Simulation summary

With HSE06-D3(BJ)//r2SCAN+rVV10, we obtain for the reaction N-Ti(NH2)2(NMe2)* + NH3 → N-Ti(NH2)3* + HNMe2 (co-reactant's ligand exchange; following N-H* + Ti(NMe2)4 → N-Ti(NMe2)3* + HNMe2 and then N-Ti(NMe2)3* + NH3 → N-Ti(NH2)(NMe2)2* + HNMe2 and then N-Ti(NH2)(NMe2)2* + NH3 → N-Ti(NH2)2(NMe2)* + HNMe2; the grafted Ti is bonded to one NH of the surface) on β-phase Si₃N₄(0001) at coverages of 6.0 NH₂ nm⁻² and 6.0 NH nm⁻² (1.50 nm² cell) a calculated energy gap of the unreacted thin slab including surface states of 4.13 eV, an E_HOMO − E_vac of the slab before the reaction step of -5.03 eV, a vacuum-referenced LUMO level of the slab prior to the reaction of -0.90 eV, a calculated band gap E_g of the thin slab with surface states at the transition-state geometry of 3.76 eV, a calculated energy gap of the reacted thin slab including surface states once any gaseous product has left of 4.05 eV and a position of the slab's highest filled level on the vacuum scale following the reaction and release of any volatile product of -4.91 eV.

Calculations on the reaction O-W(NtBu)2(NMe2)* → O-WH(NtBu)2* + MeN=CH2 (β-hydride elimination; following O-H* + W(NtBu)2(NMe2)2 → O-W(NtBu)2(NMe2)* + HNMe2; the grafted W is bonded to one O of the surface) on (101) surface of α-cristobalite SiO₂ with 4.9 Q³ silanols per nm² (1.63 nm² cell) with HSE06-D3(BJ)//r2SCAN+rVV10 yield a calculated energy gap of the unreacted thin slab including surface states of 5.09 eV, an E_HOMO − E_vac of the slab before the reaction step of -6.15 eV, a vacuum-referenced LUMO level of the slab prior to the reaction of -1.06 eV, a calculated band gap E_g of the thin slab with surface states at the transition-state geometry of 3.74 eV, a calculated energy gap of the reacted thin slab including surface states once any gaseous product has left of 4.74 eV and a position of the slab's highest filled level on the vacuum scale following the reaction and release of any volatile product of -6.79 eV.

With HSE06-D3(BJ)//r2SCAN+rVV10, we obtain for the etch step (*Si)2(*SiF)SiF → the surface without it + SiF2(g) (SiF2 leaving, with its neighbour's F; doped with P; P in place of a subsurface Si, two bonds from the site) on Si(100)-2×1 with the dangling bond of every dimer atom saturated by one F (1.18 nm² cell) (remark: a state is metallic, and so sensitive to the k-mesh; its electronic state is in doubt; its k-points omit Γ, so the gap may be too wide) a calculated E_gap (thin slab, incl. surface states, before reaction) of 0.00 eV.